Crystal & System & Theory & Mo-I distance (bond that the reaction breaks) [Å] & Mo-I Mayer bond order (bond that the reaction breaks) & C-I distance (bond that the reaction forms) [Å] & C-I Mayer bond order (bond that the reaction forms) \\
\hline
an intermediate of the gas-phase abstraction MoI4 + CH3 → MoI3 + CH3I & quartet, with both the old and the new bonds, off the path & ωB97X-D3(BJ) & 2.66 & 0.71 & 2.12 & 1.01 \\